Compound; Case; Theory; Remark; Nuclear quadrupole interaction constant C_Q(¹¹⁵In) [MHz]
amorphous InGaZnO4; "In atom (bonded to 6 O; 3.61 Å from the defect) at interstitial H (charge +1; as a hydroxyl; nearest metals Ga at 2.6 Å, In at 2.6 Å, Zn at 2.6 Å, Zn at 2.9 Å and Ga at 3.2 Å)"; HSE06 on r2SCAN geometries; "such values missed their lab check, which had only other elements; a learned potential made the glass; includes a lasting rearrangement of the glass"; -179